Task: estimate the DFT (r2SCAN) result for the (010) facet of Zn6Cu5Pd (Cmmm) (film 17.2 angstroms in thickness).
Answer: mean distance to the nearest neighbour 2.544 Å, distance between the film's outermost nuclei 15.46 Å and shortest distance between two atoms 2.488 Å